Computed values

Calculations on Y3AsS2 (11-20) (P-3m1) (3.9 Å film) with DFT (LDA) (remark: doubtful: it includes the strain energy of another functional's geometry) yield a surface energy of 1.34 J/m^2.

Calculations on AlBN2 (1 0 0) (P-4m2) (12.6 Å film) with hybrid DFT (HSE06) yield an ionisation energy of 6.38 eV.

Calculations on the (0 1 0) surface plane of V-Ir compound V5Ir (Cmmm) (12.5 Å film) with hybrid DFT (HSE06) (remark: doubtful: it includes the strain energy of another functional's geometry) yield a surface energy of 3.41 J/m^2.

With r2SCAN+D3(BJ), we obtain for the (0 1 0) surface plane of Cs2AuCdO (cesium gold cadmium oxide) (P2_1/m) (7.3 Å film) a work function Φ of 2.45 eV.

Calculations on Cd4Zn6SeS3Te6 (Cm) with DFT (r2SCAN) yield a hole effective mass (harmonic mean over directions) of 0.293 m_0 and a mixing energy relative to Cd2Zn3S2Te3 and Cd2Zn3Se2Te3 in the R3m structure of -5.450 meV per atom.

Calculations on a vanadium dopant on a Nb site in Nb-Rh-Cu-In compound NbRhCuIn (F-43m) (1 in 8) with AM05 (remark: doubtful: it includes the strain energy of another functional's geometry) yield a ΔE_sub of 0.56 eV.

With DFT-PBEsol, we obtain for the Sb_Sn defect (site 1 of 2) in Ge3Sn2SiN8 (Pm) (1 in 4) (remark: doubtful: the moment doesn't fit the electron count, so bands are partly filled on this k-mesh) a cell spin magnetic moment of 0.777 Bohr magnetons and a largest single-site spin moment (m_max) of 0.180 Bohr magnetons.

Calculations on the (110) surface of HfIr5Al4 (P4/mmm) (8.4 Å film) with BEEF-vdW yield a density of states within about 0.2 eV of the Fermi energy of 0.613 states/eV per atom.

Calculations on Be4FeSi (F-43m) with hybrid DFT (HSE06) yield a ΔH_f of -0.02 eV/atom.

Calculations on Ag4SnSb (P4/mmm) with vdW-DF-cx yield a density of states within about 0.2 eV of the Fermi energy of 0.352 states/eV per atom.

Calculations on a (100) surface slab of Cs3Rb2I5 (cesium rubidium iodide) (about 8 Å thick ({211} on the underlying cubic axes), with Na for the outermost Cs) with hybrid DFT (HSE06) yield an electron affinity χ of 1.82 eV.

With DFT-PBEsol, we obtain for CsK2OsO4 (cesium potassium osmium oxide) (I-4m2) a polycrystalline shear wave velocity of 1.822 km/s and an elastic Debye temperature θ_D of 225.3 K.

Calculations on the (1 1 0) surface plane of Ti-Ag-Al compound TiAgAl2 (P4mm) (4.2 Å film) with DFT (LDA) yield a density of states within about 0.2 eV of the Fermi energy of 1.091 states/eV per atom.

With HISS, we obtain for the (0 1 0) surface plane of SrZn2F6 (strontium zinc fluoride) (C2/m) (4.0 Å film) a calculated minimum vertical band gap of 7.944 eV.

Calculations on the Ti-Ta-Nb-Mo compound Ti2TaNbMo12 (I4/mmm) with DFT (r2SCAN) yield a density of 9.932 g/cm³, an average distance from each atom to its closest neighbor of 2.740 Å, an a-axis length of 6.335 Å, a cell length c of 12.67 Å, a mean Nb–neighbor distance (8 nearest neighbors) of 2.744 Å and a mean Ta–neighbor distance (8 nearest neighbors) of 2.751 Å.

Calculations on the (010) surface of Ti5Nb (Amm2) (8.2 Å film) with hybrid DFT (HSE06) yield a work function Φ of 3.35 eV.